Calculations on CrS₄V (space group No. 187) (with the lattice vectors of MoCrS₄) with rVV10 yield an average distance from each atom to its closest neighbor of 2.350 Å and an average nearest-neighbor distance at the 6-coordinate V site of 2.366 Å.